DFT results

| Compound | Symmetry | Case | measured | Method | Remark | Result |
|---|---|---|---|---|---|---|
| ordered Ba0.25Sr0.75HN | Imm2 | - | - | r²SCAN | - | lowest zone-centre optic mode frequency (negative when imaginary) 90.35 cm-1; relative permittivity εr (electronic contribution, averaged over directions) 4.091; directionally averaged long-wavelength refractive index 2.023 |
| SrPdSb | P-6m2 | +2% uniaxial strain along [1-100] | - | DFT-LDA | - | average volume per atom 25.5 Å³ per atom |
| VWTaRu | F-43m | - | - | r²SCAN | - | density ρ 14.17 g/cm^3; avg. NN distance rNN 2.699 Å; unit cell dimension a 6.233 Å; average Ta-site bond length (8 nearest neighbors) 2.699 Å |
| TiFeO3 | Amm2 | - | TiFeO3 (ilmenite, R-3): density = 4.786 g/cm³ (293 K) | GGA-PBEsol | - | unit cell dimension a 2.975 Å; cell length b 3.829 Å; cell parameter along the c axis 9.993 Å; density ρ 4.426 g/cm^3; avg. NN distance rNN 1.923 Å |
| BaCoCu2O4 | P4/mmm | constrained to the SrCoCu2O4 lattice | - | GGA-PBEsol | - | total magnetic moment per atom 0.23 μB/atom |
| yttrium oxide bromide | P4/nmm | constrained to the LaOBr lattice | - | Hartree-Fock+SOC | - | theoretical VBM–CBM gap 11.77 eV |
| BeCdSeTe | Pmm2 | +1.5% biaxial strain in the (100) plane | - | PET-MAD-S 1.6 (machine-learned potential) | - | average volume per atom 25.9 Å³ per atom |
| Ti4CuGaC2 | P-6m2 | - | - | WC | - | mean density of states in a window of roughly ±0.2 eV centred on EF 0.713 states/eV per atom |
| PbCdSe2 | R3m | - | - | vdW-DF2 | - | electron effective mass m* 0.20 mₑ |
| Sc3RuRh2 | P-3m1 | - | - | WC | - | mean density of states in a window of roughly ±0.4 eV centred on EF 0.377 states/eV per atom |
| LaTiBN | P4/nmm | - | - | HSE | - | mean density of states in a window of roughly ±0.2 eV centred on EF 0.365 states/eV per atom; spin polarization ratio near the Fermi energy -22.36 %; highest spin magnetic moment among all atomic sites 1.201 μB |
| La2CF2 | P-3m1 | - | - | GGA-PBEsol | without LO-TO splitting | highest-frequency Γ mode without LO–TO splitting 466 cm-1 |